Relaxed structures from a DFT study of interstitial H near the interface of Si2N2O on Si(001)

They can include metastable forms and reference structures, such as a clean host or a free molecule. Learned potentials proposed many of the starting structures, and made any amorphous part.

A periodic cell (H9N50O25Si161, charge -1), relaxed in r2SCAN:
245
Lattice="11.5491 0 0 0 11.5491 0 -0.0578 0.2343 28.0609" pbc="T T T"
N 11.338 0.222 0.141
O 7.365 7.427 0.141
N 3.525 3.282 0.376
Si 9.503 3.923 0.697
Si 6.563 11.496 0.657
Si 1.388 0.289 0.881
Si 5.118 3.692 0.912
Si 5.91 7.641 0.889
Si 1.419 7.714 0.909
Si 9.72 0.102 0.965
Si 10.52 7.796 0.984
Si 2.101 3.982 1.149
Si 1.912 9.771 2.036
Si 5.837 1.809 2.101
Si 9.631 5.87 2.072
Si 5.991 9.658 2.103
Si 9.551 2.065 2.233
Si 5.58 5.706 2.186
Si 9.78 9.669 2.232
Si 1.683 2.045 2.408
Si 1.93 5.937 2.383
Si 7.649 5.811 3.437
Si 3.916 9.751 3.372
Si 3.824 1.901 3.477
Si 7.65 1.984 3.58
Si 11.474 5.756 3.6
Si 7.814 9.617 3.566
Si 0.106 9.73 3.61
Si 11.372 2.029 3.738
Si 3.834 5.909 3.702
Si 3.842 3.861 4.87
Si 7.682 3.932 4.887
Si 7.691 7.699 4.906
Si -0.01 7.751 4.914
Si 3.876 7.887 4.91
Si 3.843 11.584 4.882
Si 7.719 11.578 4.907
Si 11.522 0.061 5.006
Si 11.482 3.931 5.05
Si 5.754 3.923 6.245
Si 1.936 0.063 6.29
Si 5.772 0.051 6.25
Si 1.935 3.883 6.269
Si 9.547 3.924 6.335
Si 9.61 7.737 6.295
Si 1.931 7.777 6.267
Si 5.777 7.794 6.295
Si 9.592 11.585 6.335
Si 1.927 1.987 7.65
Si 5.77 1.998 7.607
Si 1.945 5.818 7.608
Si 5.742 5.831 7.631
Si 9.586 1.985 7.666
Si 9.591 5.829 7.688
Si 1.904 9.69 7.651
Si 5.77 9.715 7.66
Si 9.581 9.665 7.683
Si -0.015 1.992 8.995
Si 3.853 2.014 8.99
Si 7.662 1.995 9.015
Si 0.016 5.791 8.979
Si 3.828 5.809 9.01
Si 7.653 5.823 9.026
Si -0.014 9.681 9.017
Si 3.835 9.706 9.015
Si 7.663 9.71 9.053
Si 0.007 7.712 10.319
Si 3.828 7.746 10.329
Si 3.838 0.118 10.362
Si 7.662 0.108 10.408
Si -0.002 3.89 10.396
Si 3.82 3.896 10.414
Si 7.663 3.892 10.413
Si 7.645 7.754 10.358
Si -0.017 11.633 10.36
Si 9.615 7.719 11.635
Si 1.913 0.155 11.719
Si 5.721 7.717 11.708
Si 1.919 7.75 11.692
Si 9.616 11.645 11.726
Si 5.726 0.119 11.771
Si 1.896 3.89 11.814
Si 5.734 3.872 11.793
Si 9.614 3.884 11.762
Si 9.624 9.646 12.947
Si 1.903 9.735 12.951
Si 5.691 9.668 12.986
Si 5.744 5.807 13.117
Si 1.92 5.864 13.114
Si 9.574 5.85 13.058
Si 9.656 1.972 13.177
Si 1.887 1.987 13.26
Si 5.717 2 13.256
Si 7.664 9.536 14.202
Si 3.767 9.692 14.338
Si -0.002 9.816 14.28
Si 11.49 5.984 14.389
Si 7.731 1.928 14.525
Si 3.847 5.794 14.512
Si 7.675 5.768 14.469
Si 3.783 1.974 14.711
Si 11.515 2.031 14.692
Si 7.653 11.358 15.594
Si 7.591 7.743 15.728
Si 3.761 7.799 15.72
Si -0.028 7.99 15.669
Si -0.003 4.183 15.848
Si 7.815 3.876 15.9
Si 3.786 11.43 15.916
Si 11.431 11.484 15.942
Si 3.798 3.994 16.087
Si 9.546 8.22 16.906
Si 5.838 10.682 16.896
Si 1.841 7.86 17.094
Si 5.64 8.168 17.054
Si 5.888 3.652 17.221
Si 9.358 11.111 17.171
Si 9.728 4.413 17.315
Si 1.79 4.641 17.334
Si 1.812 11.094 17.27
O 9.286 1.006 17.994
N 1.68 6.297 18.03
N 1.882 9.436 17.988
N 9.091 9.583 18.05
N 6.081 2.179 18.253
H 10.071 3.342 18.274
O 5.299 7.245 18.406
O 1.482 3.495 18.482
Si 9.758 6.575 18.454
N 1.914 0.656 18.603
N 6.295 4.679 18.61
Si 6.152 0.482 18.729
N 8.243 7.147 19.068
Si 1.712 2.202 19.428
Si 5.481 5.961 19.408
Si 8.848 1.452 19.484
Si 6.634 3.252 19.499
Si 8.283 8.838 19.487
N 11.002 7.024 19.623
N 4.848 11.208 19.597
Si 3.304 0.333 19.71
Si 1.099 6.545 19.695
Si 1.629 9.44 19.703
N 7.504 0.46 19.863
H 7.894 6.661 19.89
O 6.787 9.376 19.9
N 3.361 2.044 19.959
N 8.233 3.01 19.96
N 4.093 5.124 19.989
O 0.049 9.624 20.039
N 2.09 7.895 20.342
O 10.125 1.165 20.436
N 2.517 10.613 20.598
Si 4.107 3.403 20.663
Si 10.812 8.363 20.742
Si 5.496 9.996 20.748
O 5.701 3.108 20.834
N 1.342 5.301 20.784
O 6.255 6.464 20.8
N 0.796 2.495 20.931
N 9.189 8.764 20.953
Si 2.996 5.468 21.254
N 4.692 8.575 21.406
Si 7.501 0.309 21.585
Si 10.838 2.064 21.594
Si 8.419 3.252 21.684
O 10.028 3.49 21.777
Si 1.339 3.894 21.802
Si 3.047 8.124 21.822
N 3.061 3.87 21.883
N 6.02 11.135 21.972
H 7.674 4.421 22.134
Si 5.874 7.434 22.078
O 11.467 8.058 22.165
Si 2.423 10.782 22.278
N 8.712 10.948 22.344
N 8.031 1.75 22.472
N 3.071 6.573 22.534
Si 8.638 9.252 22.516
N 7.088 8.492 22.693
O 1.117 11.553 22.741
O 3.625 11.722 22.719
N 2.571 9.264 22.991
Si 5.14 0.336 23.212
N 10.732 1.423 23.215
Si 9.128 0.699 23.406
N 5.141 2.048 23.384
H 6.005 2.571 23.425
N 0.792 4.267 23.418
N 5.415 6.356 23.439
H 6.707 8.811 23.585
H 0.13 9.778 23.725
Si 11.206 8.35 23.795
Si 0.808 1.109 23.878
O 8.002 6.142 23.874
N 2.16 2.173 23.982
Si 3.822 5.955 24.003
N 9.506 9.001 24.001
N 10.635 6.654 24.051
Si 3.823 2.609 24.297
Si 11.339 5.185 24.378
N 3.484 4.315 24.465
Si 6.577 6.007 24.597
Si 1.85 3.752 24.744
Si 2.158 9.352 24.664
Si 9.278 6.091 24.835
N 5.429 11.359 24.803
H 1.817 10.717 24.944
N 8.493 11.597 24.91
N 9.895 4.455 25.012
N 0.997 8.107 24.954
H 5.225 10.415 25.109
O 6.585 4.506 25.216
Si 9.113 10.031 25.296
O 0.555 0.686 25.428
N 3.355 6.747 25.46
O 3.467 9.301 25.739
N 0.875 5.377 25.793
O 6.438 7.15 25.764
Si 1.655 6.883 25.9
N 4.124 2.052 25.962
Si 5.432 0.979 26.052
N 6.863 1.984 26.141
O 7.999 9.273 26.24
N 9.805 1.783 26.309
O 8.914 6.753 26.279
O 10.356 10.503 26.27
Si 8.267 1.024 26.357
N 1.632 3.128 26.39
Si 9.773 3.493 26.404
Si 10.961 0.476 26.51
Si 6.885 3.654 26.582
Si 7.679 7.744 26.632
Si 3.623 7.962 26.651
Si 2.96 2.365 27.16
Si 0.833 4.349 27.268
N 8.38 3.91 27.351
N 2.097 7.568 27.441
O 5.472 11.665 27.448
O 5.787 4.254 27.572
H 10.064 8.183 27.635
N 10.793 4.038 27.675
O 4.774 8.119 27.744
O 2.465 0.936 27.822
N 8.159 0.324 28.001

A periodic cell (H9N50O25Si161, charge -1), relaxed in r2SCAN:
245
Lattice="11.5491 0 0 0 11.5491 0 -0.0578 0.2343 28.0609" pbc="T T T"
O 7.45 7.408 0.103
N 11.34 0.178 0.206
N 3.554 3.371 0.483
Si 9.484 3.887 0.744
Si 6.525 11.488 0.682
Si 5.961 7.645 0.804
Si 1.39 0.365 0.932
Si 1.446 7.864 0.936
Si 9.697 0.085 1.001
Si 5.167 3.723 0.969
Si 10.55 7.832 1
Si 2.115 4.03 1.29
Si 5.838 1.811 2.139
Si 9.67 5.887 2.063
Si 5.988 9.639 2.09
Si 1.926 9.864 2.108
Si 5.629 5.755 2.176
Si 9.505 2.051 2.277
Si 9.781 9.675 2.277
Si 1.983 6.046 2.391
Si 1.696 2.085 2.488
Si 7.688 5.845 3.435
Si 3.939 9.768 3.403
Si 3.838 1.909 3.519
Si 7.63 1.98 3.633
Si 11.514 5.812 3.594
Si 7.804 9.628 3.578
Si 3.88 5.965 3.704
Si 0.107 9.783 3.651
Si 11.353 2.058 3.763
Si 3.871 0.049 4.916
Si 3.861 3.902 4.865
Si 7.69 3.962 4.889
Si 7.706 7.717 4.921
Si 0.006 7.789 4.928
Si 3.907 7.917 4.941
Si 7.712 11.578 4.939
Si 11.52 0.103 5.041
Si 11.497 3.979 5.044
Si 5.764 3.961 6.248
Si 1.949 0.089 6.302
Si 5.782 0.07 6.288
Si 1.951 3.917 6.264
Si 9.561 3.965 6.329
Si 1.95 7.803 6.277
Si 5.801 7.823 6.32
Si 9.625 7.772 6.304
Si 9.591 0.063 6.355
Si 1.944 2.02 7.647
Si 5.782 2.035 7.611
Si 1.958 5.845 7.614
Si 5.752 5.858 7.642
Si 9.596 2.025 7.661
Si 9.602 5.861 7.689
Si 1.917 9.716 7.659
Si 5.786 9.738 7.686
Si 9.594 9.693 7.693
Si -0.002 2.022 8.986
Si 3.865 2.047 8.992
Si 7.676 2.036 9.009
Si 0.026 5.819 8.979
Si 3.84 5.839 9.019
Si 7.667 5.852 9.025
Si -0.002 9.708 9.019
Si 3.845 9.733 9.025
Si 7.68 9.745 9.061
Si 0.015 7.741 10.316
Si 3.84 7.778 10.338
Si 7.66 7.784 10.345
Si -0.006 0.115 10.353
Si 3.852 0.149 10.361
Si 7.679 0.148 10.398
Si 0.007 3.917 10.392
Si 3.832 3.925 10.418
Si 7.676 3.924 10.41
Si 9.618 7.752 11.622
Si 9.626 0.131 11.717
Si 1.923 0.182 11.709
Si 1.924 7.78 11.687
Si 5.748 7.755 11.699
Si 5.748 0.155 11.758
Si 1.903 3.916 11.808
Si 5.751 3.901 11.788
Si 9.623 3.911 11.756
Si 9.624 9.679 12.93
Si 1.912 9.764 12.943
Si 9.573 5.884 13.036
Si 5.735 9.709 12.974
Si 5.766 5.844 13.094
Si 1.922 5.893 13.101
Si 1.894 2.009 13.247
Si 5.737 2.026 13.247
Si 9.664 2 13.172
Si 7.69 9.59 14.228
Si 3.803 9.715 14.295
Si -0.009 9.856 14.254
Si 11.481 6.024 14.362
Si 7.746 1.954 14.53
Si 3.867 5.83 14.467
Si 7.686 5.8 14.458
Si 3.797 1.99 14.679
Si -0.029 2.059 14.679
Si 11.515 8.031 15.638
Si 7.684 11.405 15.648
Si 3.795 7.83 15.681
Si 7.6 7.77 15.723
Si -0.016 4.221 15.81
Si 7.823 3.91 15.891
Si 3.815 11.437 15.871
Si 11.419 11.509 15.926
Si 3.819 4.025 16.012
Si 9.551 8.247 16.9
Si 5.845 10.682 16.894
Si 1.862 7.903 17.018
Si 5.651 8.173 17.056
Si 5.877 3.658 17.177
Si 1.82 4.687 17.219
Si 1.83 11.081 17.176
Si 9.733 4.424 17.312
Si 9.381 11.155 17.252
N 1.725 6.346 17.934
N 1.886 9.453 17.951
N 9.095 9.591 18.072
O 9.382 0.984 18.172
N 6.045 2.156 18.185
H 10.038 3.359 18.29
O 1.535 3.498 18.308
Si 9.773 6.589 18.428
O 5.317 7.261 18.421
N 1.93 0.632 18.488
N 6.238 4.668 18.59
Si 6.145 0.473 18.73
N 8.261 7.143 19.073
Si 1.639 2.18 19.249
Si 5.489 5.969 19.423
Si 6.539 3.219 19.451
Si 8.281 8.834 19.491
Si 8.834 1.484 19.625
Si 1.172 6.615 19.582
N 11.052 7.063 19.573
N 4.821 11.206 19.593
Si 3.278 0.367 19.655
Si 1.639 9.502 19.667
N 7.468 0.447 19.902
N 3.282 2.067 19.866
H 7.915 6.642 19.886
N 8.088 3.004 19.997
N 4.123 5.145 20.047
O 6.796 9.365 19.965
O 0.061 9.666 20.049
N 2.116 7.959 20.3
N 0.633 2.511 20.599
Si 4.03 3.393 20.615
N 1.413 5.367 20.636
N 2.458 10.706 20.59
O 9.98 1.377 20.727
Si 10.851 8.376 20.69
O 5.593 2.999 20.767
O 6.275 6.481 20.819
Si 5.462 10.001 20.753
N 9.229 8.736 20.945
Si 2.994 5.469 21.288
Si 1.284 3.848 21.422
N 4.706 8.573 21.455
Si 7.428 0.256 21.625
Si 10.761 2.494 21.781
Si 8.049 3.182 21.75
N 2.962 3.838 21.834
Si 3.043 8.146 21.8
O 9.554 3.654 21.939
N 5.94 11.098 22.014
Si 5.901 7.431 22.117
H 7.14 4.235 22.195
O -0.042 8.061 22.156
Si 2.32 10.861 22.269
N 8.683 10.918 22.357
Si 8.697 9.239 22.492
N 7.837 1.667 22.571
N 0.176 3.827 22.633
N 3.046 6.601 22.553
O 3.526 0.222 22.767
N 7.194 8.399 22.774
H 10.273 6.128 22.886
N 2.464 9.302 22.914
O 1.015 11.553 22.875
Si 5.063 0.373 23.226
N 10.626 1.521 23.309
Si 9.083 0.699 23.409
N 5.036 2.088 23.386
H 5.908 2.586 23.507
N 5.42 6.372 23.5
Si 11.186 8.007 23.746
H 6.84 8.698 23.684
N 10.69 6.271 23.815
Si 0.701 1.205 23.936
N 9.777 9.008 23.912
O 8.13 5.916 23.951
N 2.04 2.298 24.083
Si 11.452 4.589 24.076
Si 3.772 6.015 24.063
Si 3.734 2.661 24.319
N 3.43 4.377 24.449
Si 6.634 5.899 24.586
Si 2.181 9.349 24.6
N 5.375 11.416 24.819
Si 1.819 3.85 24.923
Si 9.402 5.763 24.939
N 0.914 8.159 24.853
N 8.525 11.486 24.92
H 1.713 10.652 24.976
N 10.05 4.195 25.064
H 5.221 10.458 25.104
O 6.548 4.405 25.209
Si 9.261 9.975 25.277
O 0.571 0.731 25.498
N 3.187 6.771 25.516
O 3.563 9.286 25.537
O 6.592 7.011 25.777
N 4.094 2.14 26.003
Si 5.377 1.017 26.084
Si 1.479 7.038 26.088
O 8.16 9.117 26.12
N 6.873 1.925 26.156
O 9.109 6.652 26.254
O 10.475 10.424 26.269
Si 8.243 0.908 26.374
N 9.783 1.641 26.382
Si 9.86 3.322 26.524
N 0.434 5.88 26.527
Si 10.995 0.416 26.578
N 1.681 3.422 26.561
Si 6.912 3.592 26.592
Si 7.836 7.622 26.611
Si 3.615 8.046 26.609
Si 2.965 2.519 27.245
N 8.424 3.885 27.325
N 2.101 7.996 27.423
Si 0.747 4.551 27.495
O 5.416 11.69 27.477
O 5.84 4.196 27.608
O 4.861 8.119 27.616
H 10.063 8.257 27.667
O 2.415 1.074 27.844
N 10.82 3.789 27.85
N 8.126 0.24 28.025

A periodic cell (H9N50O25Si161, charge -1), relaxed in HSE06:
245
Lattice="11.5491 0 0 0 11.5491 0 -0.0578 0.2343 28.0609" pbc="T T T"
O 7.406 7.495 0.125
N 11.335 0.216 0.187
N 3.552 3.341 0.49
Si 6.527 11.529 0.668
Si 9.484 3.893 0.764
Si 5.928 7.676 0.84
Si 1.382 0.36 0.925
Si 1.442 7.852 0.944
Si 9.696 0.109 0.982
Si 5.154 3.722 0.989
Si 10.543 7.83 1.012
Si 2.121 4.005 1.3
Si 9.661 5.889 2.082
Si 5.972 9.68 2.096
Si 1.906 9.859 2.113
Si 5.842 1.82 2.159
Si 5.62 5.762 2.192
Si 9.512 2.054 2.286
Si 9.774 9.69 2.262
Si 1.978 6.031 2.394
Si 1.698 2.065 2.497
Si 7.679 5.847 3.448
Si 3.924 9.785 3.407
Si 3.838 1.904 3.527
Si 7.638 1.982 3.645
Si 11.509 5.808 3.599
Si 7.798 9.64 3.571
Si 3.871 5.966 3.715
Si 0.091 9.784 3.652
Si 11.354 2.051 3.773
Si 3.864 0.051 4.93
Si 3.857 3.899 4.868
Si 7.689 3.963 4.898
Si 7.699 7.726 4.918
Si -0.003 7.787 4.926
Si 3.898 7.925 4.939
Si 7.712 11.578 4.945
Si 11.495 3.974 5.048
Si 11.514 0.097 5.05
Si 1.942 0.085 6.31
Si 5.781 0.065 6.293
Si 1.948 3.909 6.265
Si 5.761 3.955 6.251
Si 9.56 3.96 6.335
Si 1.942 7.803 6.274
Si 5.795 7.824 6.318
Si 9.619 7.769 6.303
Si 9.587 0.058 6.365
Si 5.779 2.03 7.614
Si 1.953 5.84 7.606
Si 5.749 5.855 7.639
Si 1.939 2.016 7.652
Si 9.593 2.021 7.667
Si 9.598 5.857 7.689
Si 1.913 9.71 7.662
Si 5.783 9.732 7.69
Si 9.59 9.685 7.699
Si -0.005 2.015 8.991
Si 3.863 2.039 8.992
Si 7.672 2.029 9.013
Si 0.024 5.81 8.974
Si 3.834 5.828 9.009
Si 7.662 5.844 9.024
Si -0.005 9.699 9.023
Si 3.841 9.725 9.025
Si 7.677 9.733 9.066
Si 0.015 7.728 10.313
Si 3.833 7.762 10.327
Si -0.006 0.106 10.354
Si 3.85 0.14 10.36
Si 7.675 0.139 10.398
Si 0.005 3.91 10.391
Si 3.828 3.917 10.414
Si 7.673 3.917 10.411
Si 7.656 7.772 10.351
Si 9.622 7.733 11.621
Si 9.624 0.119 11.713
Si 1.923 0.173 11.71
Si 5.733 7.732 11.691
Si 1.923 7.764 11.683
Si 5.744 0.142 11.758
Si 1.902 3.907 11.808
Si 5.745 3.891 11.785
Si 9.622 3.901 11.755
Si 1.914 9.748 12.935
Si 9.628 9.664 12.92
Si 9.577 5.869 13.041
Si 5.715 9.685 12.957
Si 5.759 5.829 13.098
Si 1.924 5.882 13.102
Si 1.894 2 13.248
Si 5.732 2.016 13.243
Si 9.664 1.987 13.166
Si 7.677 9.537 14.184
Si -0.003 9.845 14.245
Si 3.796 9.703 14.297
Si 11.489 6.011 14.367
Si 7.743 1.936 14.517
Si 3.861 5.817 14.478
Si 7.684 5.776 14.455
Si -0.029 2.046 14.675
Si 3.798 1.984 14.683
Si -0.032 8.025 15.632
Si 7.66 11.355 15.575
Si 7.609 7.747 15.717
Si 3.798 7.821 15.686
Si -0.01 4.205 15.814
Si 7.824 3.888 15.888
Si 3.808 11.428 15.872
Si 11.431 11.494 15.918
Si 3.818 4.013 16.031
Si 9.557 8.226 16.905
Si 5.846 10.659 16.868
Si 1.861 7.904 17.013
Si 5.664 8.15 17.05
Si 5.887 3.65 17.192
Si 1.813 4.665 17.244
Si 1.835 11.086 17.205
Si 9.357 11.1 17.153
Si 9.736 4.424 17.304
N 1.715 6.344 17.915
O 9.254 0.98 17.985
N 1.889 9.452 17.957
N 9.1 9.582 18.048
N 6.03 2.149 18.2
H 10.048 3.35 18.267
O 1.521 3.467 18.343
O 5.354 7.226 18.409
N 1.957 0.641 18.528
Si 9.795 6.585 18.451
N 6.295 4.648 18.601
Si 6.126 0.456 18.698
N 8.287 7.148 19.088
Si 1.716 2.185 19.303
Si 5.544 5.952 19.431
Si 8.803 1.396 19.475
Si 6.579 3.194 19.457
Si 8.312 8.841 19.493
Si 1.187 6.599 19.57
N 11.065 7.033 19.611
N 4.832 11.178 19.572
Si 3.304 0.344 19.677
Si 1.653 9.476 19.674
N 7.452 0.419 19.857
N 3.34 2.052 19.917
N 8.165 2.942 19.91
H 7.943 6.667 19.913
O 6.823 9.37 19.959
N 4.191 5.112 20.056
O 0.084 9.631 20.062
N 2.136 7.935 20.294
O 10.066 1.092 20.434
N 1.498 5.286 20.512
N 2.488 10.674 20.596
N 0.731 2.474 20.745
Si 4.093 3.389 20.662
Si 10.873 8.354 20.738
O 5.674 3.023 20.807
O 6.305 6.484 20.827
Si 5.494 10.001 20.75
N 9.252 8.758 20.947
Si 3.031 5.473 21.246
N 4.73 8.577 21.435
Si 10.796 2.066 21.52
Si 1.308 3.9 21.523
Si 7.439 0.284 21.586
Si 8.296 3.181 21.632
O 9.884 3.412 21.643
Si 3.07 8.143 21.79
N 2.997 3.858 21.856
N 5.946 11.149 21.989
H 7.574 4.367 22.082
H 11.142 5.054 22.076
Si 5.912 7.437 22.121
O -0.03 8.077 22.202
Si 2.368 10.832 22.276
N 8.666 10.937 22.337
N 7.941 1.713 22.477
N 3.065 6.595 22.513
Si 8.705 9.253 22.494
N 0.24 4.531 22.656
O 3.539 0.244 22.759
N 7.187 8.436 22.76
O 1.053 11.532 22.845
N 2.534 9.29 22.93
Si 5.072 0.406 23.217
N 10.679 1.455 23.17
Si 9.088 0.7 23.384
N 5.026 2.122 23.374
H 5.885 2.645 23.476
N 5.405 6.391 23.503
H 6.837 8.733 23.669
Si 11.156 8.015 23.799
Si 0.718 1.182 23.894
N 9.771 9.086 23.908
N 1.976 2.362 23.992
O 8.084 6.009 23.975
Si 3.753 6.033 24.052
N 10.701 6.434 24.12
Si 3.703 2.699 24.291
Si 11.467 4.887 24.287
N 3.386 4.399 24.467
Si 6.609 5.972 24.624
Si 2.223 9.379 24.616
N 5.394 11.445 24.803
Si 1.767 3.855 24.946
N 0.924 8.26 24.889
H 1.834 10.732 24.911
N 8.531 11.548 24.901
Si 9.368 5.875 24.957
N 10.001 4.278 25.085
H 5.191 10.499 25.095
O 6.54 4.483 25.261
Si 9.243 10.018 25.27
O 0.542 0.737 25.446
N 3.18 6.829 25.485
O 3.582 9.333 25.591
O 6.513 7.115 25.783
N 4.05 2.132 25.961
Si 5.377 1.057 26.059
N 6.864 1.974 26.132
Si 1.475 7.087 26.076
O 8.145 9.162 26.114
O 8.976 6.64 26.342
O 10.436 10.48 26.28
Si 8.246 0.973 26.361
N 9.787 1.702 26.353
Si 9.842 3.393 26.521
N 0.521 5.85 26.515
Si 10.979 0.464 26.559
N 1.661 3.37 26.569
Si 6.912 3.633 26.612
Si 7.772 7.683 26.63
Si 3.609 8.063 26.622
Si 2.957 2.498 27.244
N 8.409 3.878 27.377
N 2.097 7.997 27.436
Si 0.766 4.531 27.506
O 5.418 11.753 27.466
O 5.826 4.192 27.634
O 4.815 8.113 27.67
H 10.065 8.237 27.675
O 2.422 1.052 27.849
N 10.81 3.833 27.856
N 8.125 0.294 28.008
